Calculated properties

Q: What does r2SCAN+rVV10 give for BiGeTe3 (0001) (#162)?
A: The ionization potential (IP) is 5.2 eV.

Q: What does r2SCAN+U give for CoNb2O6 (Pbcn)?
A: The shear modulus is 71 GPa and the E is 185 GPa.

Task: estimate the r²SCAN result for low-temperature WLa2O6.
Answer: calculated density 7.40 g/cm³, energy relative to competing phases 7 meV/atom and E_coh per atom 6.92 eV atom⁻¹

Task: estimate the r²SCAN result for NaCdSbS3 (C2/c).
Answer: net magnetization 0.0 μB/atom